When Ga3SeS2 (Cm) is calculated with HSE06+D3(BJ) (remark: doubtful: it includes the strain energy of another functional's geometry), the formation energy per atom is -0.8 eV/atom. We ran PET-OMAD-S (machine-learned potential) on Cu2InSeS2 (Cc) and found that its formation energy per atom is -0.4 eV/atom. When Al2PAs (Pca21) is calculated with r2SCAN, the formation energy per atom is -0.5 eV/atom. When PtRu6 (C2/m) is calculated with vdW-DF (remark: doubtful: it includes the strain energy of another functional's geometry), the formation energy per atom is 0.1 eV/atom. We ran r²SCAN+D3(BJ)-ATM on CuZr2Si4 (Cmcm) and found that its formation energy per atom is -0.6 eV/atom. When In8Zr5Hf (Cmmm) is calculated with PET-MAD-S 1.6 (machine-learned potential), the formation energy per atom is -0.2 eV/atom. We ran GAM on Cu5Pt4 (I4/mmm) (remark: doubtful: it includes the strain energy of another functional's geometry) and found that its formation energy per atom is -0.1 eV/atom. We ran r2SCAN on CdCa3O2S2 (Pmm2) and found that its formation energy per atom is -2.3 eV/atom.